ωB97M-V//r²SCAN+rVV10 gives the reaction O-H* + HfCl4 → O-HfCl3* + HCl at a full inhibitor layer of butanethiol (bound by BuSH + NH2* → C4H9S* + NH3; 3.8 per nm²) on monoclinic HfO2(001) (aminated, bridging NH2: 3.8 nm⁻², bridging OH: 3.8 nm⁻²) (1.06 nm² cell) (remark: not checked against measurements; other bonds change too; the slab has a lower form) a reaction energy from the separated reactants to the separated products of -0.23 eV.